Simulation summary

Crystal, Space group, System, Functional, Remark, Result
CoPTe, Pmn21, "(100) surface, 3.6 Å film", PBEsol+DMFT, -, largest lasting moment of a d shell in the paramagnet 0.269 μB; largest instantaneous moment of a d shell 1.426 μB; mass enhancement of the quasiparticles 1.343
ordered Hf1.5Ti1.5In, Pmm2, -, PBEsol+DMFT, -, largest lasting moment of a d shell in the paramagnet 0.254 μB; largest instantaneous moment of a d shell 1.673 μB; mass enhancement of the quasiparticles 1.186
FePd8Ni2, C2/m, -, PBEsol+DMFT, -, largest lasting moment of a d shell in the paramagnet 3.078 μB; largest instantaneous moment of a d shell 3.175 μB
Sc3NiIn2, P4/mmm, -, PBEsol+DMFT, -, largest lasting moment of a d shell in the paramagnet 0.049 μB; largest instantaneous moment of a d shell 1.026 μB; mass enhancement of the quasiparticles 1.044
LaCoGeN, P4/nmm, -, PBEsol+DMFT, -, largest lasting moment of a d shell in the paramagnet 0.160 μB; largest instantaneous moment of a d shell 1.399 μB; mass enhancement of the quasiparticles 1.287
Sr2MnGe2OS6, P-421m, -, PBEsol+DMFT, not the ground state, largest lasting moment of a d shell in the paramagnet 4.778 μB; largest instantaneous moment of a d shell 4.802 μB
NiSnSb, R-3m, -, PBEsol+DMFT, -, largest lasting moment of a d shell in the paramagnet 0.049 μB; largest instantaneous moment of a d shell 0.955 μB
Y2IrNi3, R-3m, -, PBEsol+DMFT, -, largest lasting moment of a d shell in the paramagnet 0.099 μB; largest instantaneous moment of a d shell 1.034 μB
V2TiMoS8, Pmm2, "P-for-S substitution (next to 2 Mo and 1 V), 12.5% P doping", PBEsol+DMFT, -, largest lasting moment of a d shell in the paramagnet 1.028 μB; largest instantaneous moment of a d shell 2.008 μB
Fe3CoPt4(110) slab, P4/mmm, 3.8 Å thin film, PBEsol+DMFT, -, largest lasting moment of a d shell in the paramagnet 3.000 μB; largest instantaneous moment of a d shell 3.110 μB
chalcopyrite AgInTe2, -, "Mo-for-Ag substitution, site fraction 1/8", PBEsol+DMFT, -, largest lasting moment of a d shell in the paramagnet 1.185 μB; largest instantaneous moment of a d shell 2.050 μB
hexagonal Mn3Ge, P63/mmc, -, PBEsol+DMFT, -, largest lasting moment of a d shell in the paramagnet 3.096 μB; largest instantaneous moment of a d shell 3.375 μB
Sr2MoAlO6, Fm-3m, "neutral antisite Al on the Mo sublattice, supercell of 40 atoms", PBEsol+DMFT, -, largest lasting moment of a d shell in the paramagnet 0.231 μB; largest instantaneous moment of a d shell 1.577 μB
CrCoB, Fmmm, "neutral B vacancy defect, supercell of 36 atoms", PBEsol+DMFT, -, largest lasting moment of a d shell in the paramagnet 0.328 μB; largest instantaneous moment of a d shell 1.940 μB
HfTa2Mn3, -, "(110)-oriented slab, ≈9-Å-thick layer", PBEsol+DMFT, -, largest lasting moment of a d shell in the paramagnet 1.153 μB; largest instantaneous moment of a d shell 2.256 μB; mass enhancement of the quasiparticles 1.747
Fe6BSi2, P31m, "neutral antisite B on the Si sublattice, supercell of 27 atoms", PBEsol+DMFT, -, largest lasting moment of a d shell in the paramagnet 1.638 μB; largest instantaneous moment of a d shell 2.224 μB
RuTlF6, R-3, "Pb-for-Ru substitution, site fraction 1/4", PBEsol+DMFT, -, largest lasting moment of a d shell in the paramagnet 2.661 μB; largest instantaneous moment of a d shell 2.871 μB
gamma-VH2, -, -, PBEsol+DMFT, -, largest lasting moment of a d shell in the paramagnet 0.352 μB; largest instantaneous moment of a d shell 1.918 μB
IrFe8, I4/mmm, -, PBEsol+DMFT, -, largest lasting moment of a d shell in the paramagnet 0.788 μB; largest instantaneous moment of a d shell 1.993 μB; mass enhancement of the quasiparticles 2.010
YRuO3, Pnma, "(100) surface, 5.8 Å film", PBEsol+DMFT, -, largest lasting moment of a d shell in the paramagnet 0.823 μB; largest instantaneous moment of a d shell 1.559 μB
CuS2, R-3m, "neutral Cu vacancy defect, supercell of 24 atoms", PBEsol+DMFT, -, largest lasting moment of a d shell in the paramagnet 0.020 μB; largest instantaneous moment of a d shell 0.493 μB
Ti3PtSi4, Pm, "neutral Ti vacancy defect (site 1 of 3), supercell of 32 atoms", PBEsol+DMFT, -, largest lasting moment of a d shell in the paramagnet 0.159 μB; largest instantaneous moment of a d shell 1.654 μB
Sr3Ta2TiO9, P-3m1, -, PBEsol+DMFT, -, largest lasting moment of a d shell in the paramagnet 0.268 μB; largest instantaneous moment of a d shell 1.346 μB
MnRu4FeGa2, P4/mmm, -, PBEsol+DMFT, -, largest lasting moment of a d shell in the paramagnet 2.954 μB; largest instantaneous moment of a d shell 3.256 μB
CoC4N2H8O4, C2/m, "sheet, 1 layer", PBEsol+DMFT, -, largest lasting moment of a d shell in the paramagnet 2.867 μB; largest instantaneous moment of a d shell 2.893 μB
LaRu2Sb2, Fmmm, -, PBEsol+DMFT, -, largest lasting moment of a d shell in the paramagnet 0.066 μB; largest instantaneous moment of a d shell 1.442 μB; mass enhancement of the quasiparticles 1.104
TiS3, Cmcm, "two-dimensional crystal, 2-layer stack", PBEsol+DMFT, -, largest lasting moment of a d shell in the paramagnet 0.036 μB; largest instantaneous moment of a d shell 1.487 μB
NbW6CN6, P3m1, "As-for-N substitution (site 4 of 6), 16.7% As doping", PBEsol+DMFT, -, largest lasting moment of a d shell in the paramagnet 0.034 μB; largest instantaneous moment of a d shell 1.581 μB
mullite-type Bi2Fe4O9, -, "Cl-for-O substitution (site 1 of 4), site fraction 1/18", PBEsol+DMFT, not the ground state, largest lasting moment of a d shell in the paramagnet 4.727 μB; largest instantaneous moment of a d shell 4.752 μB
ZrMnIrSi, F-43m, -, PBEsol+DMFT, -, largest lasting moment of a d shell in the paramagnet 0.105 μB; largest instantaneous moment of a d shell 1.739 μB
Sr3Pd6Sn3As2P, Fmm2, -, PBEsol+DMFT, -, largest lasting moment of a d shell in the paramagnet 0.020 μB; largest instantaneous moment of a d shell 0.673 μB; mass enhancement of the quasiparticles 1.012
Mn2SSe2, R-3m, -, PBEsol+DMFT, -, largest lasting moment of a d shell in the paramagnet 3.828 μB; largest instantaneous moment of a d shell 3.967 μB